DFT results

* BaSrHfTiO6 (space group F-43m), -0.8% biaxial strain in the (001) plane: PBEsol E_strained − E_unstrained 2.236 meV/atom, average in-plane normal stress (+ tensile, − compressive) -3.211 GPa
* C5 Mo1 Ti4 (space group R-3m), +1.5% [0001] uniaxial strain: PET-MAD-S 1.6 (machine-learned potential) E_strained − E_unstrained 2.549 meV/atom, uniaxial stress σ (positive in tension) 5.451 GPa